DFT results

- the reaction HfCp2N* + H* → HfCpN* + CpH* on Hf/N-terminated HfN(100): optB88-vdW//rev-vdW-DF2 (remark: the same calculation in rev-vdW-DF2 missed its lab check; an adsorbate's ring lies on the surface, and has nearly left its metal; the saddle is only one stage's, and another may be higher; the barrier may be far too high, as the path may not begin at the reactant's lowest pose; DFT didn't follow the whole path) reaction barrier referenced to the separately adsorbed reactants 2.17 eV
- diffusion of the Co vacancy along the coincidence interface of B20 CoSi(001) with two sheets of graphene, near-coincidence match of 4:15 surface cells, in-plane rotation 15°, misfit accommodated by straining graphene 0.8% and -3%: r2SCAN+rVV10 (remark: the same calculation in r2SCAN missed its lab check; an idealized interface; the host has moments that may be an artifact; not relaxed in its magnetic state; r2SCAN probably overstates its magnetism; the interface was relaxed in a higher electronic state) migration energy along [100] 1.88 eV